With PBEsol + Boltzmann transport, we obtain for Al-terminated CsCl-type NiAl(111) roughened by a half-monolayer strip of its own atoms between two straight steps (steps about 14.0 Å apart, 114 Å² surface cell) (remark: the same calculation in r2SCAN missed its lab check on pure metals) a diffuse scattering fraction 1 - p (0 for specular scattering) of 0.769, a direction-averaged (ρ − ρ_bulk)·d per surface of a thick film of 12.03 μΩ cm nm, a (ρ − ρ_bulk)·t per surface of a thick film (current along [10-1], ∥ steps) of 9.93 μΩ cm nm and an excess resistivity–thickness product per surface in the thick-film limit, with current along [1-21] normal to the step edges of 14.15 μΩ cm nm.
Calculations on CsCl-structure RuAl(100) (Al-terminated) with one Cl_ads per cell (142 Å² surface cell) with r2SCAN + Boltzmann transport (remark: this method missed its lab check on pure metals; a wider cell would probably scatter more) yield a diffuse scattering fraction 1 - p (0 for specular scattering) of 0.022, a surface-scattering contribution to the resistivity–thickness product per surface, thick-film limit of 0.18 μΩ cm nm, a σ_d (diffuse scattering, per defect) of 1.1 Å² and a resistivity-thickness product increment from surface defects, per unit areal density (1 nm⁻²), referenced to the clean surface of 0.10 μΩ cm nm.
With r2SCAN + Boltzmann transport, we obtain for Pnma Rh2Si(010) with one adsorbed C atom per cell (80 Å² surface cell) (remark: this method missed its lab check on pure metals; a wider cell would probably scatter more) a diffuse scattering fraction 1 - p (0 for specular scattering) of 0.613, a direction-averaged (ρ − ρ_bulk)·d per surface of a thick film of 14.41 μΩ cm nm, a thickness-normalized surface resistivity contribution, Δρ·t per surface, thick film, [100] current direction of 18.96 μΩ cm nm, a thickness-normalized surface resistivity contribution, Δρ·t per surface, thick film, [001] current direction of 9.86 μΩ cm nm, a σ_d (diffuse scattering, per defect) of 13.8 Å² and a resistivity-thickness product increment from surface defects, per unit areal density (1 nm⁻²), referenced to the clean surface of 3.23 μΩ cm nm.
Calculations on Si-terminated fluorite NiSi2(111) with one adsorbed Ru atom per cell (cut with its top layer 0.78 Å above the next (Ni) layer, 151 Å² surface cell) with LAK + Boltzmann transport (remark: the same calculation in r2SCAN missed its lab check on pure metals) yield a diffuse scattering fraction 1 - p (0 for specular scattering) of 0.577, a surface-scattering contribution to the resistivity–thickness product per surface, thick-film limit of 18.07 μΩ cm nm, a σ_d (diffuse scattering, per defect) of 10.0 Å² and a resistivity-thickness product increment from surface defects, per unit areal density (1 nm⁻²), referenced to the clean surface of 3.14 μΩ cm nm.
With PBEsol + Boltzmann transport, we obtain for Al-terminated CsCl-type RuAl(100) under a thin melt-quenched TiN layer (layer of 44 atoms per nm², mean of 2 samples, 142 Å² surface cell) (remark: the same calculation in r2SCAN missed its lab check on pure metals; a learned potential made the layer; so thin a layer can crystallize, which makes the result depend on the cell; a wider cell would probably scatter more) a diffuse scattering fraction 1 - p (0 for specular scattering) of 0.333 and a surface-scattering contribution to the resistivity–thickness product per surface, thick-film limit of 2.82 μΩ cm nm.
Calculations on SiO2/Ru2Al3(110) interface with a thin melt-quenched SiO2 layer on Os2Al3-type Ru2Al3 (layer of 39 atoms per nm², mean of 2 samples, 155 Å² surface cell) with LAK + Boltzmann transport (remark: the same calculation in r2SCAN missed its lab check on pure metals; a learned potential made the layer) yield a diffuse scattering fraction 1 - p (0 for specular scattering) of 0.828, a direction-averaged (ρ − ρ_bulk)·d per surface of a thick film of 42.46 μΩ cm nm, a thickness-normalized surface resistivity contribution, Δρ·t per surface, thick film, [1-10] current direction of 27.12 μΩ cm nm and a thickness-normalized surface resistivity contribution, Δρ·t per surface, thick film, [001] current direction of 57.81 μΩ cm nm.
Calculations on Co-terminated fluorite CoSi2(100) with a flat, clean surface (primitive surface cell) with r2SCAN + Boltzmann transport (remark: this method missed its lab check on pure metals) yield a diffuse scattering fraction 1 - p (0 for specular scattering) of 0.347, a surface-scattering contribution to the resistivity–thickness product per surface, thick-film limit of 5.68 μΩ cm nm, a fraction of drift momentum lost in electron scattering, 1 - p, before relaxation (0 if specular) of 0.351 and a thickness-normalized surface resistivity contribution, Δρ·t per surface, thick film, hypothetical perfectly diffuse surface of 16.38 μΩ cm nm.
With LAK + Boltzmann transport, we obtain for randomly deposited and annealed carbon on BCC W(110) (surface density 7.9 atoms/nm²) (mean of 2 samples, 114 Å² surface cell) (remark: the same calculation in r2SCAN missed its lab check) a diffuse scattering fraction 1 - p (0 for specular scattering) of 0.671, a direction-averaged (ρ − ρ_bulk)·d per surface of a thick film of 10.94 μΩ cm nm, a thickness-normalized surface resistivity contribution, Δρ·t per surface, thick film, [001] current direction of 14.65 μΩ cm nm and a thickness-normalized surface resistivity contribution, Δρ·t per surface, thick film, [1-10] current direction of 7.22 μΩ cm nm.
With PBEsol + Boltzmann transport, we obtain for flat, uncovered (100) face of TiSi in the FeB structure, ending in a layer of Si atoms (cut with its top layer 0.57 Å above the next (Si) layer, primitive surface cell) (remark: the same calculation in r2SCAN missed its lab check on pure metals) a diffuse scattering fraction 1 - p (0 for specular scattering) of 0.310, a direction-averaged (ρ − ρ_bulk)·d per surface of a thick film of 16.89 μΩ cm nm, a thickness-normalized surface resistivity contribution, Δρ·t per surface, thick film, [010] current direction of 18.02 μΩ cm nm, a thickness-normalized surface resistivity contribution, Δρ·t per surface, thick film, [001] current direction of 15.78 μΩ cm nm, a fraction of drift momentum lost in electron scattering, 1 - p, before relaxation (0 if specular) of 0.299 and a thickness-normalized surface resistivity contribution, Δρ·t per surface, thick film, hypothetical perfectly diffuse surface of 54.54 μΩ cm nm.
With LAK + Boltzmann transport, we obtain for fcc aluminum (111) substrate with a thin melt-quenched tantalum overlayer (layer of 29 atoms per nm², mean of 2 samples, 111 Å² surface cell) (remark: the same calculation in r2SCAN missed its lab check; a learned potential made the layer; so thin a layer can crystallize, which makes the result depend on the cell) a diffuse scattering fraction 1 - p (0 for specular scattering) of 0.947 and a surface-scattering contribution to the resistivity–thickness product per surface, thick-film limit of 9.16 μΩ cm nm.
With PBEsol + Boltzmann transport, we obtain for thin Al2O3 layer, melted and quenched, on top of an fcc-Cu(100) surface (layer of 49 atoms per nm², mean of 2 samples, 102 Å² surface cell) (remark: the same calculation in r2SCAN missed its lab check; a learned potential made the layer) a diffuse scattering fraction 1 - p (0 for specular scattering) of 0.489 and a surface-scattering contribution to the resistivity–thickness product per surface, thick-film limit of 5.61 μΩ cm nm.
With LAK + Boltzmann transport, we obtain for Si-terminated MnP-type NiSi(001) roughened by a half-monolayer strip of its own atoms between two straight steps (cut with its top layer 0.59 Å above the next (Ni) layer, steps about 15.3 Å apart, 103 Å² surface cell) (remark: the same calculation in r2SCAN missed its lab check on pure metals; the bare face reconstructs in a wider cell) a diffuse scattering fraction 1 - p (0 for specular scattering) of 0.412, a direction-averaged (ρ − ρ_bulk)·d per surface of a thick film of 7.40 μΩ cm nm, a (ρ − ρ_bulk)·t per surface of a thick film (current along [010], ∥ steps) of 8.04 μΩ cm nm and an excess resistivity–thickness product per surface in the thick-film limit, with current along [100] normal to the step edges of 6.85 μΩ cm nm.
Calculations on D513 Cu2Al3(11-20) with one adsorbed Cl atom per cell (142 Å² surface cell) with r2SCAN + Boltzmann transport (remark: this method missed its lab check on pure metals; a wider cell would probably scatter more) yield a diffuse scattering fraction 1 - p (0 for specular scattering) of 0.425, a direction-averaged (ρ − ρ_bulk)·d per surface of a thick film of 12.09 μΩ cm nm, a thickness-normalized surface resistivity contribution, Δρ·t per surface, thick film, [0001] current direction of 15.79 μΩ cm nm, a thickness-normalized surface resistivity contribution, Δρ·t per surface, thick film, [1-100] current direction of 8.34 μΩ cm nm, a σ_d (diffuse scattering, per defect) of 16.9 Å² and a resistivity-thickness product increment from surface defects, per unit areal density (1 nm⁻²), referenced to the clean surface of 4.81 μΩ cm nm.
With PBEsol + SOC + Boltzmann transport, we obtain for flat, uncovered (111) face of IrAl in the CsCl structure, ending in a layer of Al atoms (primitive surface cell) (remark: the same calculation in r2SCAN missed its lab check on pure metals) a diffuse scattering fraction 1 - p (0 for specular scattering) of 0.570, a surface-scattering contribution to the resistivity–thickness product per surface, thick-film limit of 24.89 μΩ cm nm, a fraction of drift momentum lost in electron scattering, 1 - p, before relaxation (0 if specular) of 0.572 and a thickness-normalized surface resistivity contribution, Δρ·t per surface, thick film, hypothetical perfectly diffuse surface of 43.67 μΩ cm nm.
With LAK + Boltzmann transport, we obtain for L12 Al3Li(111) under a thin melt-quenched Al2O3 layer (layer of 50 atoms per nm², mean of 2 samples, 111 Å² surface cell) (remark: the same calculation in r2SCAN missed its lab check on pure metals; a learned potential made the layer) a diffuse scattering fraction 1 - p (0 for specular scattering) of 0.886 and a surface-scattering contribution to the resistivity–thickness product per surface, thick-film limit of 13.07 μΩ cm nm.
With LAK + Boltzmann transport, we obtain for fcc Rh(100) with one adsorbed Al atom per cell (116 Å² surface cell) (remark: the same calculation in r2SCAN missed its lab check) a diffuse scattering fraction 1 - p (0 for specular scattering) of 0.508, a surface-scattering contribution to the resistivity–thickness product per surface, thick-film limit of 3.35 μΩ cm nm, a σ_d (diffuse scattering, per defect) of 7.9 Å² and a resistivity-thickness product increment from surface defects, per unit areal density (1 nm⁻²), referenced to the clean surface of 0.52 μΩ cm nm.